First-principles data

Crystal & Symmetry & System & Theory & Calculated minimum direct energy gap [eV] & experiment \\
\hline
Ga2O3 & R3m & -1.5% biaxial strain in the (0001) plane & optB88-vdW & 1.792 & unstrained Ga2O3 (β, C2/m): smallest direct gap = 4.9 eV (ARPES) \\
trigonal YAlN$_2$ & P3m1 & +3% [1$\bar{1}$00] uniaxial strain, lateral dimensions fixed & DFT-PBEsol & 2.145 & - \\